Q: What does an independent-particle absorption spectrum (r²SCAN, shifted to HSE06's gap) give for Ba3Zr2O7 (space group I4/mmm)?
A: The birefringence at 589 nm is 0.033, the refractive index at 589 nm is 2.04 and the calculated height of the onset of absorption above the band gap is 0.50 eV.

Task: estimate the an independent-particle absorption spectrum (r²SCAN+rVV10, shifted to HSE06's gap) result for NbBr₂F₂ (space group #71).
Answer: birefringence at 589 nm 0.736 and calculated height of the onset of absorption above the band gap 0.60 eV

Q: What does an independent-particle absorption spectrum (r²SCAN, shifted to HSE06's gap) give for Sn₂WO₅ (space group #12)?
A: The birefringence at 589 nm is 0.156, the refractive index at 589 nm is 2.26 and the calculated height of the onset of absorption above the band gap is 0.64 eV.

Task: estimate the an independent-particle absorption spectrum (r²SCAN+rVV10, shifted to HSE06's gap) result for CuP₄S₃Br (space group #2).
Answer: birefringence at 589 nm 0.259, refractive index at 589 nm 2.57 and calculated height of the onset of absorption above the band gap 0.19 eV

Q: What does an independent-particle absorption spectrum (r²SCAN+rVV10, shifted to HSE06's gap) give for Li₄CaSn₄Te₇ (space group #11)?
A: The birefringence at 589 nm is 0.944, the refractive index at 589 nm is 5.13 and the calculated height of the onset of absorption above the band gap is 0.19 eV.

Q: What does an independent-particle absorption spectrum (r²SCAN, shifted to HSE06's gap) give for AgScS₂ (space group #62)?
A: The birefringence at 589 nm is 0.114, the refractive index at 589 nm is 2.94 and the calculated height of the onset of absorption above the band gap is 0.33 eV.

Q: What does an independent-particle absorption spectrum (r²SCAN, shifted to HSE06's gap) give for K₃NbS₄ (space group #217)?
A: The birefringence at 589 nm is 0.000, the refractive index at 589 nm is 2.20 and the calculated height of the onset of absorption above the band gap is 0.00 eV.

Q: What does an independent-particle absorption spectrum (r²SCAN, shifted to HSE06's gap) give for Cs3P11 (space group R32)?
A: The birefringence at 589 nm is 0.204, the refractive index at 589 nm is 2.46 and the calculated height of the onset of absorption above the band gap is 0.03 eV.